Simulation summary

Crystal, System, Functional, Remark, net areal density of Rh atoms added per cycle at 200 °C [atoms/nm²]
"thermal ALD of Rh on Rh(111) from Rh(EtCp)(cod), then H2", "doses: 10 Pa for 2 s then 100 Pa for 10 s, with 5 s purges, cod: 1,5-cyclooctadiene", a mean-field microkinetic model on r2SCAN+rVV10//rev-vdW-DF2 (worse than guessing on published processes), "this model missed its lab check; the model has no sink for the precursor's carbon, so any that stays limits growth; the slab's lower magnetic state isn't used; no growth of Rh, with solid C favoured; that may be false, as this functional puts deposition too far uphill; not yet steady", 0.0052